Crystal	Space group	System	Method	Remark	Result
Si/graphene (single atom, free-standing sheet, C₆-ring vacancy with its 6 edge atoms replaced by N)	-	-	RPBE-D3(0) on r²SCAN+rVV10 geometries	barely checked against measurements	energy required to remove the atom from its most stable site to the free-atom state 4.73 eV
Al (aluminum)	No. 225	H-S pair (interstitial H and S off-centre on a vacant Al site), supercell of 108 sites, d(H–S) = 2.52 Å, no host neighbors in common, CN(H–Al) = 3, CN(S–Al) = 3	r2SCAN meta-GGA	not checked against measurements; may include binding to the vacancy beside S	binding energy (positive for attraction) 0.415 eV
one Ir atom on suspended single-layer 1H-WSe2 with a vacancy cluster of one W plus three nearest-neighbour Se atoms, cut from the top face	-	-	r²SCAN+rVV10	this method missed its lab check	−ΔE_ads at the most stable site, relative to the free atom 7.82 eV; saddle-point energy for passing through, measured from the free-atom limit -7.70 eV; relative energy of the deepest site (zero: Ir atom in its bulk) -0.24 eV; transition-state energy of through-layer migration, bulk iridium as reference -0.12 eV; most favorable site energy, adatom on the perfect sheet as reference -5.27 eV; saddle-point energy for permeation through the sheet, relative to an adatom on the pristine sheet -5.15 eV
single Mo atom on unsupported pristine monolayer hexagonal BN at 4% equibiaxial tensile strain	-	-	RPBE on r²SCAN+rVV10 geometries	the same calculation in r2SCAN+rVV10 missed its lab check	−ΔE_ads at the most stable site, relative to the free atom -0.12 eV; saddle-point energy for passing through, measured from the free-atom limit 4.54 eV
single Pt atom on free-standing ML 1H-MoTe2 with one empty Te column	-	-	r²SCAN+rVV10	this method missed its lab check	−ΔE_ads at the most stable site, relative to the free atom 6.10 eV; saddle-point energy for passing through, measured from the free-atom limit -5.09 eV; relative energy of the deepest site (zero: Pt atom in its bulk) 0.01 eV; transition-state energy of through-layer migration, bulk platinum as reference 1.02 eV; most favorable site energy, adatom on the perfect sheet as reference -2.47 eV; saddle-point energy for permeation through the sheet, relative to an adatom on the pristine sheet -1.46 eV
one Ca atom on free-standing monolayer 1H-MoS2 with O in place of one S of the upper face	-	-	rev-vdW-DF2 on r²SCAN+rVV10 geometries	the same calculation in r2SCAN+rVV10 missed its lab check; may not be converged	−ΔE_ads at the most stable site, relative to the free atom 2.05 eV; saddle-point energy for passing through, measured from the free-atom limit 4.07 eV; most favorable site energy, adatom on the perfect sheet as reference -0.70 eV; saddle-point energy for permeation through the sheet, relative to an adatom on the pristine sheet 5.42 eV
single Al atom on freestanding pristine monolayer TaS2 in the 1H phase	-	-	RPBE on rev-vdW-DF2 geometries	the same calculation in r2SCAN+rVV10 missed its lab check	−ΔE_ads at the most stable site, relative to the free atom 2.91 eV; saddle-point energy for passing through, measured from the free-atom limit 0.21 eV
Cu (copper)	No. 225	W-H pair (W on Cu's site and interstitial H), 108-site cell, d_pair = 1.81 Å, 3 host neighbors in common, CN(H–Cu) = 3	r2SCAN meta-GGA	not checked against measurements; may not be converged with the k-mesh	binding energy (positive for attraction) -0.012 eV
lone Co atom on free-standing graphene with a six-atom hole made by deleting a single ring	-	-	r²SCAN+rVV10	this method missed its lab check	−ΔE_ads at the most stable site, relative to the free atom 6.01 eV; relative energy of the deepest site (zero: Co atom in its bulk) -1.11 eV; most favorable site energy, adatom on the perfect sheet as reference -5.18 eV
one Fe atom on free-standing pristine monolayer 1H-TaS2	-	-	r²SCAN+rVV10 on rev-vdW-DF2 geometries	this method missed its lab check; noisy, as this method makes the sheet falsely magnetic	−ΔE_ads at the most stable site, relative to the free atom 3.96 eV; saddle-point energy for passing through, measured from the free-atom limit -1.11 eV
single K atom on free-standing monolayer 1H-WSe2 with a single W vacancy	-	-	rev-vdW-DF2 on r²SCAN+rVV10 geometries	the same calculation in r2SCAN+rVV10 missed its lab check	−ΔE_ads at the most stable site, relative to the free atom 2.55 eV; saddle-point energy for passing through, measured from the free-atom limit 0.13 eV; most favorable site energy, adatom on the perfect sheet as reference -1.65 eV; saddle-point energy for permeation through the sheet, relative to an adatom on the pristine sheet 1.02 eV
single In atom on free-standing monolayer 1H-MoTe2 with one Te of the top layer substituted by O	-	-	r²SCAN+rVV10	this method missed its lab check	−ΔE_ads at the most stable site, relative to the free atom 2.08 eV; saddle-point energy for passing through, measured from the free-atom limit 1.33 eV; relative energy of the deepest site (zero: In atom in its bulk) 0.56 eV; transition-state energy of through-layer migration, bulk indium as reference 3.98 eV; most favorable site energy, adatom on the perfect sheet as reference -0.82 eV; saddle-point energy for permeation through the sheet, relative to an adatom on the pristine sheet 2.60 eV
one Ir atom on free-standing monolayer h-BN with a single B vacancy	-	-	RPBE on r²SCAN+rVV10 geometries	the same calculation in r2SCAN+rVV10 missed its lab check	−ΔE_ads at the most stable site, relative to the free atom 8.62 eV; saddle-point energy for passing through, measured from the free-atom limit -6.38 eV; most favorable site energy, adatom on the perfect sheet as reference -8.38 eV; saddle-point energy for permeation through the sheet, relative to an adatom on the pristine sheet -6.15 eV
single Sr adatom on suspended graphene with a tetravacancy made by removing one C atom and its three neighbours, each of its 6 edge atoms terminated by one H	-	-	RPBE on r²SCAN+rVV10 geometries	the same calculation in r2SCAN+rVV10 missed its lab check	−ΔE_ads at the most stable site, relative to the free atom 1.65 eV; saddle-point energy for passing through, measured from the free-atom limit -0.67 eV; most favorable site energy, adatom on the perfect sheet as reference -1.29 eV; saddle-point energy for permeation through the sheet, relative to an adatom on the pristine sheet -0.31 eV
Nb single atom + V_Se(top) in free-standing 1T-HfSe2 monolayer	-	-	RPBE on r²SCAN+rVV10 geometries	the same calculation in r2SCAN+rVV10 missed its lab check	−ΔE_ads at the most stable site, relative to the free atom 4.37 eV
one Pt atom on suspended single-layer 1H-MoSe2 with a vacancy cluster of one Mo plus its six nearest-neighbour Se atoms	-	-	rev-vdW-DF2 on r²SCAN+rVV10 geometries	the same calculation in r2SCAN+rVV10 missed its lab check; the empty opening is metastable	−ΔE_ads at the most stable site, relative to the free atom 7.23 eV; most favorable site energy, adatom on the perfect sheet as reference -4.28 eV
lone Cr atom on a substrate-free h-BN monolayer having a divacancy	-	-	rev-vdW-DF2 on r²SCAN+rVV10 geometries	the same calculation in r2SCAN+rVV10 missed its lab check	−ΔE_ads at the most stable site, relative to the free atom 6.68 eV; saddle-point energy for passing through, measured from the free-atom limit -6.52 eV; most favorable site energy, adatom on the perfect sheet as reference -6.44 eV; saddle-point energy for permeation through the sheet, relative to an adatom on the pristine sheet -6.27 eV